Computed values

r²SCAN+rVV10 predicts that the (001) surface of C5H9CdClN2S3 in P-1 (ending in H (out of CH2) over H (out of CH), C (out of CH), CH (out of CH2) and 2 H) has a tensile surface stress averaged over directions of 0.0 N/m.
r²SCAN predicts that the (100) surface of La4Ga6O15 in Ima2 (ending in half a plane of O over La2Ga2O5, from the bulk band edges) has an electron affinity of 2.84 eV.
r²SCAN+rVV10 with HSE06 band edges predicts that S_Cl in orthorhombic Be2Te7Cl6 in Pnnm, #58 (8h site at (0.14, 0.15, 0.15)) has an emission width at 300 K (electron capture at charge 0) of 0.39 eV.
r²SCAN with HSE06 band edges gives B_Si in alpha-Al4SiC4 (growth conditions giving the lowest defect formation energy) (remark: further charges may be stable) a formation energy with Fermi level in mid gap of 2.54 eV.
r²SCAN+rVV10 predicts that neutral V_Se in chalcopyrite silver indium selenide (in the selenium-rich limit) has a defect formation energy of 2.08 eV.
r²SCAN with HSE06 band edges gives a substitutional vanadium impurity at the Ga site in monoclinic Ag2Ga2SeS3 in C2, #5 (growth conditions giving the lowest defect formation energy) a formation energy with Fermi level in mid gap of 0.62 eV.
r²SCAN with HSE06 band edges gives Si_Al in monoclinic Cu2GaAlSe2S2 in C2, #5 (growth conditions giving the lowest defect formation energy) (remark: further charges may be stable) a formation energy with Fermi level in mid gap of 0.60 eV.
r²SCAN+rVV10 with HSE06 band edges gives Bi_In in monoclinic BiInTeS2 in P21/m, #11 (growth conditions giving the lowest defect formation energy) (remark: further charges may be stable) a formation energy with Fermi level in mid gap of 0.44 eV.
r²SCAN gives a (110) slab of orthorhombic Na2In in C2221, #20 (top layer Na, then Na and Na) a work function of 2.49 eV.
r²SCAN+rVV10 with HSE06 band edges predicts that Cl_S in orthorhombic AuAsS in Pca21, #29 has a transition level above valence band (+1/0) of 0.52 eV, a transition level below conduction band (+1/0) of 0.32 eV, a transition level above valence band (0/-1) of 0.60 eV and a transition level below conduction band (0/-1) of 0.24 eV.
r²SCAN predicts that Cu at infinite dilution in cubic TiRe in Pm-3m, #221 (remark: it replaces Re; with a chemical potential of -0.52 eV for the replaced atom) has a heat of solution from its element of -0.10 eV.
r²SCAN+rVV10 with HSE06 band edges gives Y_La in orthorhombic LaYTe3 in Cmcm, #63 (growth conditions giving the lowest defect formation energy) a formation energy with Fermi level at valence band top (charge 0) of 0.28 eV.
r²SCAN predicts that a (11-21) slab of hexagonal Zr3O in P6322, #182 (top layer 3 Zr, then O) has a work function of 3.79 eV.
HSE06 gives the (Sc_Zr–Ta_Zr) defect complex in m-zirconium dioxide a net spin moment (charge +2) of 2 μB, a net spin moment (charge +1) of 1 μB, a net spin moment (charge 0) of 0 μB and a net spin moment (charge -1) of 1 μB.
HSE06 predicts that the (N_S–Ta_Mo) defect complex in molybdenite (molybdenum disulphide) in P63/mmc, #194 has a transition level above valence band (0/-1) of 0.27 eV, a transition level below conduction band (0/-1) of 1.16 eV, a transition level above valence band (-1/-2) of 0.82 eV and a transition level below conduction band (-1/-2) of 0.62 eV.
HSE06 gives a (-112) slab of triclinic Ge4Se3S in P-1, #2 (top layer 2 Se, then Se, from the bulk band edges) an electron affinity of 3.99 eV.
r²SCAN predicts that a (100) slab of monoclinic Y2PdAu in P21/m, #11 (top layer 2 Y, then PdAu) has a tensile surface stress averaged over directions of 0.9 N/m.
r²SCAN with HSE06 band edges predicts that V_O in gahnite (zinc aluminate) (remark: further charges may be stable) has a unpaired electrons (charge +2) of 0.00, a unpaired electrons (charge +1) of 1 and a unpaired electrons (charge 0) of 0.00.
r²SCAN+rVV10 gives a self-trapped hole (STH) in tetragonal Ba13Sn8Si6As22 in I-42m, #121 (remark: no self-trapped carrier was found) a trapping energy of 0.00 eV.
r²SCAN with HSE06 band edges gives N on O's site in Y3ScO6 in Cmc21 (site 4a at 0 0.48 0.83) a unpaired electrons (charge +3) of 2, a unpaired electrons (charge +2) of 1, a unpaired electrons (charge +1) of 0.00, a unpaired electrons (charge 0) of 1 and a unpaired electrons (charge -1) of 0.00.
r²SCAN with HSE06 band edges gives Fe_Y in cubic pyrochlore yttrium pyrogermanate a zero phonon line (hole capture at charge -1) of 3.28 eV, a relaxation energy (hole capture at charge -1) of 0.86 eV, a mean phonon energy (hole capture at charge -1) of 66 meV, a lower bound on the Huang Rhys factor (hole capture at charge -1) of 13.1, a classical barrier to nonradiative capture (hole capture at charge -1) of 1.69 eV and an emission peak if radiative (hole capture at charge -1) of 2.41 eV.
r²SCAN gives a (010) slab of monoclinic PZT 75/25 (Pb4Zr3TiO12) in Pm, #6 (top layer half a plane of O, then PbTiO, from the bulk band edges) an electron affinity of 3.19 eV.
r²SCAN gives a (0001) slab of hexagonal CeNiAs in P-6m2, #187 (top layer Ce, then NiAs and, on the other side, top layer NiAs, then Ce) a mean surface energy of 1.58 J/m² and a mean tensile surface stress averaged over directions of 1.1 N/m.
r²SCAN with HSE06 band edges gives Bi_Ag in orthorhombic Ag2BiSbSe4 in Imma, #74 (Wyckoff position 4a at (0, 0, 0), chemical potentials most favourable to the defect) (remark: further charges may be stable) a formation energy with Fermi level in mid gap of 0.77 eV.